First-principles data

With r²SCAN+rVV10, we obtain for a shorted capacitor of polar (Pca21) Hf0.5Zr0.5O2 (001) between O-ended IrO2(100) electrodes (8 cation planes thick, ordered alloy, rutile IrO2 strained to fit the film, abrupt single-domain model, polarization counted from cubic fluorite, with 1/2 O removed for each outermost cation at its top interface, polarized away from the top interface) (remark: not checked against measurements; the reference film became distorted at an interface; includes any change in the interface's reconstruction) an energy change from the stoichiometric interface (relative to O2 at 0 K, uncorrected) of 2.66 eV per O removed.